Formula & System & Method & Remark & TS bond length of the reacting H–Cl pair [angstrom] & TS bond length of the reacting Mo–O pair [angstrom] & TS O–H distance (reacting, shortest of 3) [angstrom] & Reacting oxygen–hydrogen distance at the transition state, longest of 3 [angstrom] & TS bond length of the reacting Mo–Cl pair [angstrom] \\
\hline
a-SiO2 with a surface OH coverage of 4.1 per nm² & reaction O-H* + MoCl5 → O-MoCl4* + HCl at a full inhibitor layer of tris(dimethylamino)(methyl)silane (bound by SiMe(NMe2)3 + H* → SiC5H15N2* + C2H7N; 1.4 per nm²), less one molecule per cell,, slab cell with a surface area of 1.45 nm² & r2SCAN+rVV10 & one patch of a glass that a learned potential made; the slab has a lower form & 1.32 & 1.99 & 0.99 & 1.76 & 3.59 \\